Q: What does DFT (PBEsol) give for α-BiF3 (initially in the Fm-3m phase)?
A: The energy of formation is -2.20 eV per atom.
In experiments on it, the formation enthalpy is -910.4 kJ/mol (cubic, 298 K).